DFT results

near-interface oxygen vacancy in a-HfO2/a-Al2O3, 5.0 Å into the amorphous Al2O3 from interface 1 by TASK (remark: one site in one model; includes a wider rearrangement of the stack; a lower state of another sort isn't counted; an unsure charge correction; a lower structure may be missing; the same calculation in HSE06 missed its lab check) => +2/0 trap level above the valence band edge of amorphous HfO2 2.94 eV
intermediate in the gas-phase ligand-exchange reaction Ti(CH3)3Br + Al(CH3)3 → Ti(CH3)4 + Al(CH3)2Br, singlet, with both the old and the new bonds, off the path by PW6B95-D3(BJ)//ωB97X-D3(BJ) (remark: not checked against measurements) => ΔH_298 with respect to the isolated reactants -38.3 kJ mol⁻¹
single oxygen vacancy near the interface between (100)-oriented orthorhombic HfO2 and the amorphous SiO2 beneath it, 4.4 Å into the amorphous SiO2 from interface 1, at a site bonded to 2 Si by HSE06 (remark: one site in one model; not converged with the cell's size; this method missed its lab check) => thermodynamic transition level (+2/0) with respect to the valence band maximum of orthorhombic HfO2 4.22 eV, EC − ε(+2/0) for orthorhombic HfO2 1.81 eV, +2/0 trap level above the valence band edge of amorphous SiO2 4.71 eV, EC − Et (+2/0, a-SiO2) 2.76 eV
adsorbate-free Ni(111) surface, ordered monolayer of the thiol C18H38S (R-SH → RS* + ½ H2, R = octadecyl), 4.81 molecules per nm², 1 per cell by rev-vdW-DF2 (remark: this kind of calculation missed its lab check) => adlayer thickness from the outermost atom of the uncoated surface to that of the adsorbates, disregarding hydrogen 20.5 Å
HZO [No. 4], Rh_Hf center, an ordered alloy, in the growth that favours it most, with chemical potentials relative to the elements of -0.32 eV for Rh and -8.85 eV for Hf by r2SCAN with HSE06 band edges (remark: an unsure finite-size correction; not checked against measurements) => formation energy in the -5 charge state with the Fermi level at the valence band maximum 20.68 eV
clean Si-Co-Si trilayer-terminated CoSi2(111), Cl atom (bonded to Mo, and to Si of the surface; one of 2 alike) of intact adsorbed MoCl5, coverage 0.91 per nm² by r2SCAN ΔSCF on r2SCAN+rVV10 geometries (remark: its lab check passed, but had no case like this; at best metastable, as a reacted form is lower) => Cl 2p3/2 binding energy (referenced to the Fermi level, calibrated to one measured line) 198.93 eV
indium zinc oxide (amorphous, 5 In per 1 Zn), O atom (bonded to 3 In and 1 Zn; 3.86 Å from the defect) at an O vacancy (charge +2; the missing O was bonded to 3 In; nearest metals In at 1.9 Å, In at 2.0 Å, In at 2.2 Å, In at 3.7 Å and In at 3.9 Å) by HSE06 on r2SCAN geometries (remark: such values missed their lab check; a learned potential made the glass) => ¹⁷O quadrupolar coupling constant C_Q -3.25 MHz
aqueous [Ni(NH3)(H2O)5]³⁺ ion, octahedral, doublet by ωB97M-V/SMD//B3LYP-D4 with no outer waters => energy of the highest occupied molecular orbital -12.216 eV, LUMO energy (may be a diffuse state) -3.718 eV, Gibbs energy of solvation in a continuum solvent -2013.5 kJ mol⁻¹, dipole moment relative to the centre of mass 4.34 D
single Ge impurity atom in H-free SiOC glass with 9% C, mean over cells' lowest sites by r2SCAN (remark: not checked against measurements; the glass is a bond-switching model; a charge between them is left out, as it didn't stay on the guest) => (2+/0) charge transition level above the VBM 1.98 eV
vapor-phase conversion of RhH(CO)3 and N2O to RhH(O)(CO)3 and N2 via oxygen transfer by ωB97M-V//ωB97X-D3(BJ) (remark: this method missed its lab check on transition metals' reaction enthalpies; a species has a lower, rearranged form) => molar reaction enthalpy ΔrH at T = 298 K -1.2 kJ mol⁻¹, free enthalpy of reaction ΔrG at 100 °C and 1 bar -2.0 kJ mol⁻¹, free enthalpy of reaction ΔrG at 200 °C and 1 bar -2.2 kJ mol⁻¹, free enthalpy of reaction ΔrG at 300 °C and 1 bar -2.5 kJ mol⁻¹, free enthalpy of reaction ΔrG at 400 °C and 1 bar -2.7 kJ mol⁻¹
bare Ir(111) slab, C atom (bonded to 3 H and Al; C-Al 1.98 Å) of intact adsorbed AlHMe2, coverage 0.98 per nm² by PBEsol ΔSCF on r2SCAN+rVV10 geometries (remark: not checked against measurements; at best metastable, as a reacted form is lower) => core-level C 1s binding-energy shift (relative to C bonded to 3 H and Al in gaseous AlHMe2, after adding the adsorbate-free surface's work function) -1.05 eV
2×1 reconstruction of the clean Ge(001) surface, reaction SiH2Cl2(g) → SiHCl2* + H* (dissociative adsorption; SiHCl2 goes to the Ge atom and H to the Ga atom) at the two atoms of one dimer (bare Ge and bare Ga), 2.56 nm² cell by transition-state theory on r2SCAN+rVV10 (remark: this method missed its lab check on barriers; a lower path may exist) => log₁₀ of the rate of crossing the barrier from the gas, per free site, in s⁻¹, at p = 1 Torr and T = 300 °C -0.9, log₁₀ of the rate of crossing the barrier from the gas, per free site, in s⁻¹, at p = 1 Torr and T = 400 °C -0.5, log₁₀ of the rate of crossing the barrier from the gas, per free site, in s⁻¹, at p = 1 Torr and T = 500 °C -0.3, log10 of the surface reaction rate constant in s⁻¹, starting from the adsorbed state, at 300 °C 5.7, log10 of the surface reaction rate constant in s⁻¹, starting from the adsorbed state, at 400 °C 6.6, log10 of the surface reaction rate constant in s⁻¹, starting from the adsorbed state, at 500 °C 7.3
clean CoO(100) surface, ligand transfer O* + SF4 → O-SF3* + F*, which hands F to a top Co atom (originally bonded to 5 O), 1.42 nm² cell by HSE06-D3(BJ)//r2SCAN+rVV10 (remark: not checked against measurements; includes a rearrangement of the surface) => reaction energy relative to the separated reactants -0.87 eV
gas-phase insertion reaction of GeH2 with AlF3 giving Al(GeH2F)F2 by PW6B95-D3(BJ)//ωB97X-D3(BJ) (remark: the same calculation in ωB97M-V missed its lab check on activation energies) => enthalpy change at 298 K from the separated reactants to the singlet activated complex of step 2 of 2 -53.2 kJ mol⁻¹
(101) surface of α-cristobalite SiO2 with 4.9 Q³ silanols per nm², reaction O-H* + Al(iBu)3 → O-Al(iBu)2* + isobutane (first ligand exchange), 1.63 nm² cell by transition-state theory on HSE06-D3(BJ)//r2SCAN+rVV10 with a ωB97M-V cluster correction (remark: r2SCAN+rVV10 missed its lab check on barriers) => base-10 logarithm of the forward reaction rate constant (s⁻¹) from the adsorbed complex at 100 °C 5.6, base-10 logarithm of the forward reaction rate constant (s⁻¹) from the adsorbed complex at 200 °C 7.1, base-10 logarithm of the forward reaction rate constant (s⁻¹) from the adsorbed complex at 300 °C 8.1, base-10 logarithm of the forward reaction rate constant (s⁻¹) from the adsorbed complex at 400 °C 8.8
dissociation of adsorbed HCOOH into adsorbed HCOO and H on (CH3)3CN-precovered Mo(321) (3.0 (CH3)3CN per nm²), 1.67 nm² cell by r2SCAN+rVV10//rev-vdW-DF2 (remark: the same calculation in rev-vdW-DF2 missed its lab check on clean surfaces' barriers; the layer rearranges into a higher form than its reference, and a lower one may exist; the layer has a lower arrangement that the search missed; counts from the reactant's rearranged layer; the search may have missed a lower arrangement of the layer) => reverse barrier height, Eb,rev, from products at infinite separation on the surface 2.21 eV
H-covered Ge(111) with one adatom bound to each topmost Ge, etch step (*Ge)SiH(OH)2 + HCl(g) → *GeH + SiHCl(OH)2(g) (HCl breaking the last Si-Ge back bond), 1.25 nm² cell by HSE06-D3(BJ)//r2SCAN+rVV10 (remark: r2SCAN+rVV10 missed its lab check on barriers) => Ea (from the adsorbed state) 1.27 eV, transition state energy ETS referenced to the free reactants 0.92 eV, backward activation energy Ea,b (adsorbed products as reference) 1.77 eV
bare θ-TaN(0001), ending in Ta, etch step NF3(g) → 2 F (each on 3 Ta) + NF (on 3 Ta) (NF3 breaking its N-F bond), 0.89 nm² cell by r2SCAN+rVV10 (remark: the surface is metastable, as it has a lower form) => fluorine-nitrogen distance in the transition-state geometry, for the bond that breaks 1.51 Å, ν_imag of the transition state (lower bound) 355 cm^-1
reaction Ru(C6H6)(chd)(g) + 3/2 HCHO(g) → Ru(s) + C6H6(g) + 3 C2H2(g) + 3/2 CO(g) + 5/2 H2(g), chd: 1,3-cyclohexadiene by rev-vdW-DF2 (remark: this method missed its lab check, putting depositions too far uphill) => reaction energy (electronic) 6.73 eV, Gibbs reaction energy at 200 °C, all gases at 1 bar each 2.04 eV, Gibbs reaction energy at 300 °C, all gases at 1 bar each 1.21 eV, Gibbs reaction energy at 400 °C, all gases at 1 bar each 0.38 eV
low-density amorphous InGaZnO4 (5.24 g/cm³), In atom (bonded to 5 O; 3.74 Å from the defect) at an O vacancy with one H 2.3 Å away (charge +1; as H on metal; the missing O was bonded to 1 In, 1 Ga and 1 Zn; the metals nearest to the vacant site are In at 2.1 Å, Zn at 2.4 Å, Ga at 3.3 Å, In at 3.5 Å and Zn at 3.7 Å) by r2SCAN (remark: not checked against measurements; a learned potential made the glass; includes a lasting rearrangement of the glass; without the cell's charged background, about 0.2 eV higher per unit of positive charge; with the core hole its sign may differ) => initial-state ΔBE(In 1s) vs. the In mean in the defect-free film -0.51 eV, In 1s binding energy shift in the initial-state approximation, relative to the same atom without the defect -0.23 eV
elementary step Al(CH3)2Cl* → Al(CH3)Cl* + CH3* over the Al termination of Al3Ta(110) in the presence of preadsorbed tantalum (17.9 atoms/nm²), 1.4 nm² cell by harmonic transition-state theory on rev-vdW-DF2 (remark: this method missed its lab check on clean surfaces' barriers; a bond is so stretched that an adsorbate may be little more than its pieces; an adsorbed state may be short-lived; it may split as it lands; no saddle, as the path falls straight to the products; may be too fast, as any rise to the separated fragments isn't counted; further bonds break past the saddle) => log10 kf(200 °C) in s⁻¹ 12.5, log10 kf(300 °C) in s⁻¹ 12.5, log10 kf(400 °C) in s⁻¹ 12.5
acetic acid adsorbed on GaN(0001), with H on three in four of the top Ga atoms, coverage 0.95 per nm², intact by RPBE-D3//r2SCAN+rVV10 (remark: not checked against measurements; the slab has an unscreened polarization field; at best metastable, as a reacted form is lower in r2SCAN+rVV10) => energy of adsorption, negative when adsorption is favorable -1.25 eV
the reactant complex of the gas-phase ligand exchange ScH2Cl + SiH4 → ScH3 + SiH3Cl, singlet by ωB97X-D3(BJ) => r(Si–Cl) for the bond made in the reaction 4.51 Å, bond order (Mayer) of the Si–Cl bond formed on going from reactants to products 0.00
a regular Hf-O bond near the interface of HfO2 on Si(001), 1.7 Å into the amorphous HfO2 from interface 1, the upper (001) face of Si against HfO2, total charge 0, reaction: among the atoms of Hf-O + H2O, a step that breaks Si-O, Hf-O and O-H and forms Si-O, Si-O and O-H by HISS (remark: one path at one site in one model; a more direct path may be much lower; the climb out of an intermediate well exceeds this barrier; more than one step, with one saddle converged; not checked against measurements) => activation energy for the reverse reaction, Ea,r 0.08 eV